Compound & Space group & System & Theory & Remark & Result & experiment \\
\hline
C₂Cl₄N₃P & Cmcm & at 0.5 GPa & HSE06+D3 & - & volume 20 Å³ per atom & - \\
V₄O₉ & Pnma & uniaxially strained by +1.5% along [010] & TM & - & net moment 0.2 μB per atom & - \\
Hf₂VTe₆ & C2/m & - & AM05 & doubtful: it includes the strain energy of another functional's geometry & energy of formation -0.6 eV per atom & - \\
Rb₂CuAuI₆ & I4/mmm & - & TASK & - & mean electron mass 0.45 electron masses & - \\
KAuCl4 & P21/c & +1.6% uniaxial strain along [010] & WC & - & mean electron mass 0.94 electron masses & - \\
Mg₄In₃Cd & P4/mmm & - & hybrid DFT (HSE06) & doubtful: it includes the strain energy of another functional's geometry & energy of formation -0.1 eV per atom & - \\
MgBeMn₂Te₄ & Cm & uniaxially strained by +1.5% along [010] & DFT-PBEsol & - & lattice constant a 7.262 Å; lattice constant b 4.344 Å; lattice constant c 14.58 Å; density 4.796 g/cm³; mean distance to the nearest neighbour 2.587 Å; shortest distance from Mg to its first shell of neighbours 2.723 Å & - \\
CsNa₂SbSe₄ & I4̄2m & uniaxially strained by +0.8% along [100] & hybrid DFT (HSE06) & - & volume 34 Å³ per atom & - \\
CoSn₄ & P4/nbm & (001) biaxial strain, ε∥ = +1%, ε⊥ = 0 & DFT (r2SCAN) & - & mean in-plane stress, positive in tension 1.811 GPa & - \\
ordered W₀.₅Mo₀.₅ & Fd3̄m & - & PET-OMat-S (machine-learned potential) & - & volume 16 Å³ per atom & - \\
NaFeF₆ & R3̄ & - & DFT (r2SCAN) & - & theoretical band gap 1.9 eV & - \\
Ti2AlN & P63/mmc & -1.5% biaxial strain in the (11-20) plane & DFT-PBEsol & - & volume 13 Å³ per atom & - \\
MoAs2 & Cmc21 & -2% biaxial strain in the (001) plane & hybrid DFT (HSE06) & - & theoretical band gap 0.0 eV & unstrained MoAs2 (C2/m): band gap = 0 eV (a metal, no gap) \\
SiF4 & C2/c & on the lattice of GeF4 & G0W0+BSE & - & binding energy of the lowest direct exciton 3.175 eV; energy of the lowest bright exciton 11.02 eV; refractive index at 589 nm with excitons 1.309 & - \\
Zn₂HgS₂Te & I4̄m2 & at 3 GPa & Stillinger-Weber (force field) & - & volume 24 Å³ per atom & - \\
RbK2Cu3As2 & R-3m & - & DFT-PBEsol & - & elastic constant C13 19.29 GPa; elastic constant C33 49.34 GPa; elastic constant C44 18.38 GPa; Poisson's ratio (Hill average) 0.274; longitudinal speed of sound in a polycrystal 3.285 km/s; transverse speed of sound in a polycrystal 1.832 km/s & - \\
ordered Ga₀.₄Al₀.₆P & Cm & uniaxially strained by -0.75% along [100] & WC & - & theoretical smallest direct gap 1.968 eV & - \\
CaFeOS & Cmc2₁ & - & DFT-PBEsol & - & density of states within about 0.4 eV of the Fermi level 0.610 states/eV per atom; largest spin moment on one atom 2.797 μB & - \\
beta-O & R-3m & - & r²SCAN+D3(BJ) & doubtful & volume 17 Å³ per atom & - \\
Rh₅PtAl₆ & Cmmm & - & DFT-PBEsol & - & elastic Debye temperature 455.3 K & - \\
UCu₂Si₂ & P4/nmm & - & hybrid DFT (HSE06) & doubtful: it includes the strain energy of another functional's geometry & energy of formation -0.5 eV per atom & - \\
LiBC₄N₄ & P4̄3m & - & AM05 & - & mean electron mass 3.45 electron masses & - \\
ZrV₂C₂ & R3̄m & - & PET-OMAD-S (machine-learned potential) & - & shear modulus (Hill average) 82.87 GPa; Young's modulus (Hill average) 217.1 GPa; elastic constant C11 407.7 GPa; elastic constant C12 101.3 GPa; elastic constant C13 103.6 GPa; elastic constant C33 294.8 GPa & - \\
Sc2TiPd & P4/mmm & on the lattice of Sc2ZrPd & DFT (r2SCAN) & - & shear modulus (Hill average) 33.24 GPa; Young's modulus (Hill average) 85.63 GPa; elastic constant C11 126.8 GPa; elastic constant C12 40.51 GPa; elastic constant C13 51.77 GPa; elastic constant C33 77.06 GPa & - \\